DFT-PBEsol gives antimony incorporated on the germanium sublattice in WGeSi [I4mm, no. 107] (11.1% Sb) a N(E) within ~0.4 eV of E_F of 0.208 states/eV per atom.